Computed values

| Compound | System | Method | Remark | A_iso(¹⁷⁷Hf) [MHz] | ¹⁷⁷Hf anisotropic hyperfine parameter b (A∥ = a + 2b) [MHz] |
|---|---|---|---|---|---|
| m-HfO2 | Ba_Hf-S_O pair, charge +1, spin 1/2, on the O site with 3 Hf at a mean 2.08 Å, about C1 symmetry, nucleus: Hf with 6 O at 2.02 to 2.22 Å and 1 S at 2.48 Å, 2.48 Å from the atom with the most spin | r²SCAN on HSE06 geometries | this charge is never the stable one; the isotropic part lacks core polarization | -14.7 | -0.94 |